Computed values

Q: What does a search for surface states (r2SCAN) give for Ag2HgGeSe2S2 (space group C2, no. 5) (remark: may differ on a face or cut of like energy; a narrow gap among heavy atoms, without spin-orbit coupling)?
A: The theoretical energy depth to which empty surface states extend into the bandgap is 0.00 eV, the theoretical intrusion of filled surface bands into the bulk gap is 0.00 eV and the theoretical portion of the bandgap spanned by surface states is 0.00 eV.

Q: What does a search for surface states (r2SCAN) give for AgCuHgSiSe4 (space group I-4, no. 82) (remark: a narrow gap among heavy atoms, without spin-orbit coupling)?
A: The theoretical energy depth to which empty surface states extend into the bandgap is 0.00 eV, the theoretical intrusion of filled surface bands into the bulk gap is 0.00 eV and the theoretical portion of the bandgap spanned by surface states is 0.00 eV.

Task: estimate the a search for surface states (r2SCAN) result for rutile SnO2 (space group P42/mnm) (remark: may differ on a face or cut of like energy).
Answer: theoretical energy depth to which empty surface states extend into the bandgap 0.00 eV, theoretical intrusion of filled surface bands into the bulk gap 0.56 eV and theoretical portion of the bandgap spanned by surface states 0.56 eV

Task: estimate the a search for surface states (r2SCAN) result for TlBiO3 (space group R3c, no. 161) (remark: may differ on a face or cut of like energy; a learned potential puts a cut that couldn't be used 0.19 J/m² lower).
Answer: theoretical energy depth to which empty surface states extend into the bandgap 0.12 eV, theoretical intrusion of filled surface bands into the bulk gap 0.07 eV and theoretical portion of the bandgap spanned by surface states 0.19 eV

Q: What does a search for surface states (r2SCAN) give for Hf2ZrN4 (space group Cmcm)?
A: The theoretical energy depth to which empty surface states extend into the bandgap is 0.00 eV, the theoretical intrusion of filled surface bands into the bulk gap is 0.00 eV and the theoretical portion of the bandgap spanned by surface states is 0.00 eV.

Q: What does a search for surface states (r2SCAN) give for stannite Cu2BeSnS4?
A: The theoretical energy depth to which empty surface states extend into the bandgap is 0.00 eV, the theoretical intrusion of filled surface bands into the bulk gap is 0.00 eV and the theoretical portion of the bandgap spanned by surface states is 0.00 eV.

Task: estimate the a search for surface states (r2SCAN+rVV10) result for Cu3SbTe3 (space group R-3, no. 148) (remark: may differ on a face or cut of like energy; the crystal distorts in a learned potential; a narrow gap among heavy atoms, without spin-orbit coupling).
Answer: theoretical energy depth to which empty surface states extend into the bandgap 0.00 eV, theoretical intrusion of filled surface bands into the bulk gap 0.20 eV and theoretical portion of the bandgap spanned by surface states 0.20 eV

Task: estimate the a search for surface states (r2SCAN) result for ordered In0.75Al0.25N (space group Cm, no. 8) (remark: may differ on a face or cut of like energy).
Answer: theoretical energy depth to which empty surface states extend into the bandgap 0.00 eV, theoretical intrusion of filled surface bands into the bulk gap 0.26 eV and theoretical portion of the bandgap spanned by surface states 0.26 eV